α-quartz silica (P3_221, No. 154), Na_i-Ge_Si, total magnetic moment 1 μB for q = 0 and 0 μB for q = -1, metastable configuration at q = 0
functional: HISS + one-dimensional multiphonon theory with HSE06 coupling
remark: it has rearranged away from the named sites; one charge is never the lowest (negative U); such values missed their lab check badly, and real capture can be far faster
direct multiphonon capture cross-section at 300 K (electron capture at charge 0): 9.6e-24 cm²

monoclinic gallium oxide, point defect Mo_Ga, Ga site surrounded by 4 O atoms averaging 1.84 Å away, m_tot(q = +3) = 0 μB, m_tot(q = +2) = 1 μB, q = +2 not in its ground-state configuration
functional: r²SCAN + one-dimensional multiphonon theory with HSE06 coupling
remark: the host also self-traps holes; the repulsion is overstated; such values missed their lab check badly, and real capture can be far faster
direct multiphonon capture cross-section at 300 K (hole capture at charge +2): 8.5e-24 cm²

wurtzite AlN (P63mc), Si on Al's site next to a vacancy of Al, net spin 1 μB at charge -1 and 0 μB at charge -2, in a metastable form at charge -1
functional: HISS + one-dimensional multiphonon theory with HSE06 coupling
remark: from an extrapolated curve; other routes probably dominate; such values missed their lab check badly, and real capture can be far faster
direct multiphonon capture cross-section at 300 K (hole capture at charge -2): 6.4e-22 cm²

HZO (HfZrO4) (Pc, No. 7), point defect Fe_Hf, spin magnetic moments of 5 and 6 μB in charge states +1 and 0, respectively
functional: r²SCAN + one-dimensional multiphonon theory with HSE06 coupling
remark: the same atoms are lower as another defect; the spin is unsure; a lower electronic state was found; the host also self-traps holes; from an extrapolated curve; such values missed their lab check badly, and real capture can be far faster
direct multiphonon capture cross-section at 300 K (hole capture at charge 0): 3.4e-16 cm²

rutile tin dioxide, point defect Si_Sn, spin magnetic moments of 1 and 0 μB in charge states +1 and 0, respectively
functional: DD-r²SCAN + one-dimensional multiphonon theory with HSE06 coupling
remark: the carrier changes its orbital on the way; other routes probably dominate; such values missed their lab check badly, and real capture can be far faster
direct multiphonon capture cross-section at 300 K (electron capture at charge +1): 1.6e-22 cm²

hexagonal lanthanum oxide, point defect Sn_La, spin magnetic moments of 1 and 0 μB in charge states -2 and -3, respectively
functional: DD-r²SCAN + one-dimensional multiphonon theory with HSE06 coupling
remark: one charge is never the lowest (negative U); the same atoms are lower as another defect; such values missed their lab check badly, and real capture can be far faster
direct multiphonon capture cross-section at 300 K (electron capture at charge -2): 1.8e-17 cm²

rutile titanium dioxide (P4_2/mnm, No. 136), point defect Ir_Ti, spin magnetic moments of 3 and 2 μB in charge states +2 and +1, respectively
functional: HSE06 + one-dimensional multiphonon theory
remark: depends on the cell's size; the host also self-traps holes; other routes probably dominate; such values missed their lab check badly, and real capture can be far faster
direct multiphonon capture cross-section at 300 K (hole capture at charge +1): 3.9e-19 cm²
direct multiphonon capture cross-section at 150 K (hole capture at charge +1): 4.8e-19 cm²
direct multiphonon capture cross-section at 450 K (hole capture at charge +1): 3.3e-19 cm²
direct multiphonon capture coefficient at 300 K (hole capture at charge +1): 2.8e-12 cm³/s
activation energy of the capture cross-section near 300 K (hole capture at charge +1): -0.01 eV

gallium antimonide-I, point defect Cr_Ga, spin magnetic moments of 3 and 4 μB in charge states 0 and -1, respectively
functional: DD-r²SCAN + one-dimensional multiphonon theory with HSE06 coupling
remark: may be a broken-symmetry spin state; from an extrapolated curve; such values missed their lab check badly, and real capture can be far faster
direct multiphonon capture cross-section at 300 K (hole capture at charge -1): 8.7e-17 cm²

wurtzite gallium nitride (P6_3mc, No. 186), F_i-Li_Ga, spin magnetic moments of 1 and 0 μB in charge states 0 and -1, respectively
functional: DD-r²SCAN + one-dimensional multiphonon theory with HSE06 coupling
remark: the same atoms are lower as another defect; from an extrapolated curve; such values missed their lab check badly, and real capture can be far faster
direct multiphonon capture cross-section at 300 K (hole capture at charge -1): 9.7e-15 cm²

diamond cubic Si (Fd-3m), In on Si's site next to interstitial Ni, net spin 1 μB at charge 0 and 0 μB at charge -1, in a metastable form at charge 0
functional: DD-r²SCAN + one-dimensional multiphonon theory with HSE06 coupling
remark: depends on the cell's size; from an extrapolated curve; other routes probably dominate; such values missed their lab check badly, and real capture can be far faster
direct multiphonon capture cross-section at 300 K (hole capture at charge -1): 2.4e-17 cm²

monoclinic HfO2 (P21/c), N on O's site next to a vacancy of O, on the O site with 4 Hf neighbours at a mean 2.20 Å and the O site with 4 Hf neighbours at a mean 2.20 Å, net spin 1 μB at charge 0 and 0 μB at charge -1, in a metastable form at charge 0
functional: HSE06 + one-dimensional multiphonon theory
remark: such values missed their lab check badly, and real capture can be far faster
direct multiphonon capture cross-section at 300 K (electron capture at charge 0): 1.3e-16 cm²
direct multiphonon capture cross-section at 150 K (electron capture at charge 0): 6.5e-17 cm²
direct multiphonon capture cross-section at 450 K (electron capture at charge 0): 2.5e-16 cm²
direct multiphonon capture coefficient at 300 K (electron capture at charge 0): 1.2e-09 cm³/s
activation energy of the capture cross-section near 300 K (electron capture at charge 0): 0.04 eV

antiferrodistortive strontium titanate, point defect Cu_Ti, spin magnetic moments of 0 and 1 μB in charge states +1 and 0, respectively
functional: HSE06 + one-dimensional multiphonon theory
remark: a lower electronic state was found; depends on the cell's size; may include a distortion of the host itself; other routes probably dominate; such values missed their lab check badly, and real capture can be far faster
direct multiphonon capture cross-section at 300 K (electron capture at charge +1): 5e-21 cm²
direct multiphonon capture cross-section at 150 K (electron capture at charge +1): 9.4e-22 cm²
direct multiphonon capture cross-section at 450 K (electron capture at charge +1): 2.2e-20 cm²
direct multiphonon capture coefficient at 300 K (electron capture at charge +1): 5.7e-14 cm³/s
activation energy of the capture cross-section near 300 K (electron capture at charge +1): 0.09 eV

MgO (Fm-3m), vacancy of Mg, net spin 3 μB at charge +1 and 2 μB at charge 0
functional: HISS + one-dimensional multiphonon theory with HSE06 coupling
remark: the carrier changes its orbital on the way; from an extrapolated curve; such values missed their lab check badly, and real capture can be far faster
direct multiphonon capture cross-section at 300 K (hole capture at charge 0): 6.2e-16 cm²

rutile GeO2 (P42/mnm), As on Ge's site, net spin 1 μB at charge 0 and 0 μB at charge -1
functional: r²SCAN + one-dimensional multiphonon theory with HSE06 coupling
remark: one charge is never the lowest (negative U); one charge would lose its carrier to a band; such values missed their lab check badly, and real capture can be far faster
direct multiphonon capture cross-section at 300 K (electron capture at charge 0): 1.9e-17 cm²

wurtzite zinc oxide, point defect Ru_Zn, spin magnetic moments of 5 and 4 μB in charge states +1 and 0, respectively
functional: r²SCAN + one-dimensional multiphonon theory with HSE06 coupling
remark: one charge would lose its carrier to a band; the carrier changes its orbital on the way; from an extrapolated curve; other routes probably dominate; depends on where the coupling is taken; such values missed their lab check badly, and real capture can be far faster
direct multiphonon capture cross-section at 300 K (electron capture at charge +1): 4.1e-21 cm²

4H-silicon carbide, H_i-B_C, at a cubic (k) C lattice site, total spin moment 1 μB in the -1 charge state and 0 μB in the -2 charge state
functional: r²SCAN + one-dimensional multiphonon theory with HSE06 coupling
remark: one charge is never the lowest (negative U); the pair isn't bound at some charges; one vibration describes it poorly; such values missed their lab check badly, and real capture can be far faster
direct multiphonon capture cross-section at 300 K (electron capture at charge -1): 1.2e-19 cm²

zinc blende ZnSe (F-43m, No. 216), point defect P_Se, spin magnetic moments of 0 and 1 μB in charge states +1 and 0, respectively
functional: r²SCAN + one-dimensional multiphonon theory with HSE06 coupling
remark: one vibration describes it poorly; one charge would lose its carrier to a band; other routes probably dominate; such values missed their lab check badly, and real capture can be far faster
direct multiphonon capture cross-section at 300 K (electron capture at charge +1): 7.2e-18 cm²

cubic yttrium oxide (Ia-3, No. 206), point defect N_O, spin magnetic moments of 2 and 1 μB in charge states +3 and +2, respectively
functional: HISS + one-dimensional multiphonon theory with HSE06 coupling
remark: it has rearranged away from the named sites; one charge is never the lowest (negative U); the host also self-traps holes; the repulsion is overstated; such values missed their lab check badly, and real capture can be far faster
direct multiphonon capture cross-section at 300 K (hole capture at charge +2): 2.6e-22 cm²

bixbyite indium oxide (Ia-3, No. 206), V_In-Ga_In, at In sites with 6 O neighbors (average 2.19 Å) and 6 O neighbors (average 2.19 Å), spin moment 3 μB in the +2 charge state and 2 μB in the +1 charge state
functional: HSE06 + one-dimensional multiphonon theory
remark: the same atoms are lower as another defect; the carrier changes its orbital on the way; the host also self-traps holes; from an extrapolated curve; the repulsion is overstated; such values missed their lab check badly, and real capture can be far faster
direct multiphonon capture cross-section at 300 K (hole capture at charge +1): 6.2e-22 cm²
direct multiphonon capture cross-section at 150 K (hole capture at charge +1): 7.1e-24 cm²
direct multiphonon capture cross-section at 450 K (hole capture at charge +1): 5e-21 cm²
direct multiphonon capture coefficient at 300 K (hole capture at charge +1): 3.2e-15 cm³/s
activation energy of the capture cross-section near 300 K (hole capture at charge +1): 0.15 eV

zinc blende SiGe (F-43m, No. 216), V_Si-B_Si, ordered-alloy cell, N↑ − N↓ equivalent to 0 μB with defect charge +1 and 1 μB with defect charge 0
functional: HISS + one-dimensional multiphonon theory with HSE06 coupling
remark: the same atoms are lower as another defect; such values missed their lab check badly, and real capture can be far faster
direct multiphonon capture cross-section at 300 K (hole capture at charge 0): 1.3e-14 cm²

monoclinic zirconia, point defect La_Zr, spin magnetic moments of 1 and 0 μB in charge states 0 and -1, respectively
functional: HSE06 + one-dimensional multiphonon theory
remark: the same atoms are lower as another defect; the host also self-traps holes; from an extrapolated curve; near or past the s-wave limit, so it only shows fast capture; such values missed their lab check badly, and real capture can be far faster
direct multiphonon capture cross-section at 300 K (hole capture at charge -1): 4e-14 cm²
direct multiphonon capture cross-section at 150 K (hole capture at charge -1): 7.1e-14 cm²
direct multiphonon capture cross-section at 450 K (hole capture at charge -1): 2.9e-14 cm²
direct multiphonon capture coefficient at 300 K (hole capture at charge -1): 2.6e-07 cm³/s
activation energy of the capture cross-section near 300 K (hole capture at charge -1): -0.02 eV

α-alumina (R-3c, No. 167), H_i-Zn_Al, spin magnetic moments of 1 and 0 μB in charge states +1 and 0, respectively
functional: HISS + one-dimensional multiphonon theory with HSE06 coupling
remark: the carrier changes its orbital on the way; from an extrapolated curve; such values missed their lab check badly, and real capture can be far faster
direct multiphonon capture cross-section at 300 K (hole capture at charge 0): 1.5e-15 cm²

wurtzite beryllium oxide, point defect H_i, total magnetic moment 0 μB for q = +1 and 1 μB for q = 0, metastable configuration at q = +1
functional: HISS + one-dimensional multiphonon theory with HSE06 coupling
remark: one charge is never the lowest (negative U); one vibration describes it poorly; the carrier changes its orbital on the way; from an extrapolated curve; near or past the s-wave limit, so it only shows fast capture; such values missed their lab check badly, and real capture can be far faster
direct multiphonon capture cross-section at 300 K (electron capture at charge +1): 3.5e-13 cm²

zinc blende ZnS, point defect Ge_Zn, spin magnetic moments of 1 and 0 μB in charge states +1 and 0, respectively
functional: HISS + one-dimensional multiphonon theory with HSE06 coupling
remark: from an extrapolated curve; other routes probably dominate; such values missed their lab check badly, and real capture can be far faster
direct multiphonon capture cross-section at 300 K (electron capture at charge +1): 1.1e-18 cm²

monoclinic IGZO (InGaZnO4) (P2/m, No. 10), V_Ga-Al_Zn, no cation disorder, net spin moment per supercell 1 μB in charge state -1 and 0 μB in charge state -2
functional: HISS + one-dimensional multiphonon theory with HSE06 coupling
remark: one charge is never the lowest (negative U); the same atoms are lower as another defect; from an extrapolated curve; such values missed their lab check badly, and real capture can be far faster
direct multiphonon capture cross-section at 300 K (hole capture at charge -2): 1.9e-15 cm²

beta-Si3N4 (P63/m), C on Si's site next to Ge on Si's site, net spin 1 μB at charge +1 and 0 μB at charge 0, in a metastable form at charge 0
functional: r²SCAN + one-dimensional multiphonon theory with HSE06 coupling
remark: one vibration describes it poorly; from an extrapolated curve; such values missed their lab check badly, and real capture can be far faster
direct multiphonon capture cross-section at 300 K (hole capture at charge 0): 5e-22 cm²

tungstenite (tungsten disulfide) (P6_3/mmc, No. 194), point defect C_S, spin magnetic moments of 0 and 1 μB in charge states 0 and -1, respectively
functional: HISS + one-dimensional multiphonon theory with HSE06 coupling
remark: other routes probably dominate; such values missed their lab check badly, and real capture can be far faster
direct multiphonon capture cross-section at 300 K (hole capture at charge -1): 2.1e-15 cm²

zinc blende cadmium telluride, point defect Os_Cd, spin magnetic moments of 0 and 1 μB in charge states +2 and +1, respectively
functional: r²SCAN + one-dimensional multiphonon theory with HSE06 coupling
remark: such values missed their lab check badly, and real capture can be far faster
direct multiphonon capture cross-section at 300 K (hole capture at charge +1): 4.2e-16 cm²

zinc blende gallium arsenide, V_As-B_Ga, total magnetic moment 1 μB for q = 0 and 0 μB for q = -1, metastable configuration at q = 0
functional: HISS + one-dimensional multiphonon theory with HSE06 coupling
remark: the same atoms are lower as another defect; a lower electronic state was found; the pair isn't bound at some charges; one vibration describes it poorly; the carrier moves to other atoms on the way, and a lower barrier may exist; other routes probably dominate; such values missed their lab check badly, and real capture can be far faster
direct multiphonon capture cross-section at 300 K (hole capture at charge -1): 5.5e-24 cm²

zinc blende gallium phosphide (F-43m, No. 216), point defect H_i, total magnetic moment 0 μB for q = +1 and 1 μB for q = 0, metastable configuration at q = +1
functional: HISS + one-dimensional multiphonon theory with HSE06 coupling
remark: one charge is never the lowest (negative U); from an extrapolated curve; other routes probably dominate; such values missed their lab check badly, and real capture can be far faster
direct multiphonon capture cross-section at 300 K (electron capture at charge +1): 9.3e-18 cm²

sinoite (disilicon dinitride oxide), point defect Cr_Si, spin magnetic moments of 3 and 4 μB in charge states -1 and -2, respectively
functional: r²SCAN + one-dimensional multiphonon theory with HSE06 coupling
remark: depends on where the coupling is taken; such values missed their lab check badly, and real capture can be far faster
direct multiphonon capture cross-section at 300 K (electron capture at charge -1): 2.3e-18 cm²